First-principles data

formula; space group; system; theory; remark; WF [eV]; experiment
TiTaCN; R3m; (11-20) surface, 4.6 Å film; DFT-r2SCAN; -; 3.8; -
ordered Zr0.5Ti0.5Se1.5Te0.5; Pm, #6; free-standing 2D crystal, 2-layer stack; DFT (LDA); doubtful; 5.3; -
theta-TaN; P-6m2; (11-20) surface, 7.3 Å film; PW91; -; 4.5; TaN (phase not stated): work function 4.3 eV (film, approximate, gate metal)
1T-TiSe2; P-3m1; sheet, 1 layer; DFT-PBE; -; 5.2; -